## silanol-terminated SiO2(101) in the α-cristobalite structure, αOH = 4.9 OH/nm² (single silanols only), reaction Sn-O-H* + HfCl4 → Sn-O-HfCl3* + HCl (next cycle's ligand exchange; following O-H* + SnCl4 → O-SnCl3* + HCl and then O-SnCl3* + H2O → O-SnCl2(OH)* + HCl and then O-SnCl2(OH)* + H2O → O-SnCl(OH)2* + HCl and then O-SnCl(OH)2* + H2O → O-Sn(OH)3* + HCl; the grafted Sn is bonded to one O and one OH of the surface), slab model with a 1.63 nm² lateral cell
r2SCAN+rVV10 results
H-Cl distance at the transition state (a bond that the reaction forms): 1.31 Å
Hf-O distance at the transition state (a bond that the reaction forms): 1.98 Å
O-H distance at the transition state (a bond that the reaction breaks): 1.85 Å
Hf-Cl distance at the transition state (a bond that the reaction breaks): 2.85 Å
lower bound on the transition state's imaginary frequency: 55 cm-1